Crystal  Functional  Remark  [001] diffusion activation energy, migration plus any defect formation [eV]  [3-50] diffusion activation energy, migration plus any defect formation [eV]  Activation energy in the easiest direction minus the bulk value [eV]  Q<sub>gb</sub>,min − Q<sub>bulk</sub> + E<sub>seg</sub> [eV]
H diffusion along the Σ17 (530)[001] symmetric tilt grain boundary in bcc Mo  RPBE  the same calculation in r2SCAN missed its lab check  0.28  0.68  0.12  -0.64